First-principles data

[r2SCAN+rVV10] short-circuited Al(111)/wurtzite Al0.67Sc0.33N(0001)/Al(111) capacitor, 8 cation planes thick, ordered alloy with zigzag chains of the rarer cation, fcc Al strained to fit the film, abrupt single-domain model, at the interface that the polarization points away from (remark: not checked against measurements; an electrode reconstructed): areal density of contacts from the film's N to the electrode's Al = 10.9 per nm², shortest length of contacts from the film's N to the electrode's Al = 1.92 Å, mean length of contacts from the film's N to the electrode's Al = 1.94 Å, areal density of contacts from the film's Sc to the electrode's Al = 14.5 per nm², shortest length of contacts from the film's Sc to the electrode's Al = 2.97 Å, mean length of contacts from the film's Sc to the electrode's Al = 3.24 Å